First-principles data

r2SCAN gives the 12 O atoms (those within 4 Å of the defect) at an O vacancy (charge 0; the missing O was bonded to 2 Ga and 1 Zn; nearest metals Ga at 1.4 Å, Ga at 1.7 Å, Zn at 2.1 Å, Ga at 3.5 Å and Ga at 3.8 Å) in non-crystalline Ga-Zn oxide of metal composition Ga:Zn = 2:1 (remark: not checked against measurements; a learned potential made the glass) an average defect-induced change in the initial-state O 1s binding energy of the same atoms of 0.00 eV. r2SCAN predicts that the 20 O atoms (those within 4 Å of the defect) at an O vacancy with one H 4.1 Å away (charge +1; as H on metal; the missing O was bonded to 4 In; the metals nearest to the vacant site are In at 2.2 Å, In at 2.3 Å, In at 2.5 Å, In at 2.7 Å and Zn at 2.9 Å) in non-crystalline In-Zn oxide of metal composition In:Zn = 5:1 (remark: not checked against measurements; a learned potential made the glass; without the cell's charged background, about 0.2 eV higher per unit of positive charge) has an average defect-induced change in the initial-state O 1s binding energy of the same atoms of 0.05 eV. r2SCAN predicts that the 12 O atoms (those within 4 Å of the defect) at an O vacancy holding one H (charge +1; as H on metal; the missing O was bonded to 3 Ga; nearest metals Ga at 1.8 Å, Ga at 1.9 Å, Ga at 2.2 Å, Ga at 3.6 Å and Ga at 3.8 Å) in non-crystalline In-Ga oxide of metal composition In:Ga = 1:5 (remark: not checked against measurements; a learned potential made the glass; without the cell's charged background, about 0.2 eV higher per unit of positive charge) has an average defect-induced change in the initial-state O 1s binding energy of the same atoms of 0.15 eV. r2SCAN gives the 11 O atoms (those within 4 Å of the defect) at an O vacancy (charge 0; the missing O was bonded to 2 Ga and 1 Zn; nearest metals Ga at 1.6 Å, Ga at 1.7 Å, Zn at 2.7 Å, Ga at 3.4 Å and Zn at 3.5 Å) in amorphous In-Ga-Zn oxide (In:Ga:Zn = 2:3:1) (remark: not checked against measurements; a learned potential made the glass) an average defect-induced change in the initial-state O 1s binding energy of the same atoms of -0.06 eV. r2SCAN predicts that the 13 O atoms (those within 4 Å of the defect) at an O vacancy (charge +2; the missing O was bonded to 1 Ga and 3 Zn; nearest metals Zn at 2.5 Å, Zn at 2.7 Å, Zn at 2.8 Å, Zn at 2.9 Å and Ga at 3.0 Å) in non-crystalline Ga-Zn oxide of metal composition Ga:Zn = 1:2 (remark: not checked against measurements; a learned potential made the glass; includes a lasting rearrangement of the glass; without the cell's charged background, about 0.2 eV higher per unit of positive charge) has an average defect-induced change in the initial-state O 1s binding energy of the same atoms of -0.16 eV. r2SCAN predicts that the 12 O atoms (those within 4 Å of the defect) at an O vacancy holding one H (charge +1; as H on metal; the missing O was bonded to 3 In and 1 Ga; nearest metals Ga at 1.9 Å, In at 2.1 Å, In at 2.3 Å, In at 2.7 Å and In at 3.6 Å) in amorphous In-Ga oxide (In:Ga = 1:2) (remark: not checked against measurements; a learned potential made the glass; without the cell's charged background, about 0.2 eV higher per unit of positive charge) has an average defect-induced change in the initial-state O 1s binding energy of the same atoms of 0.14 eV.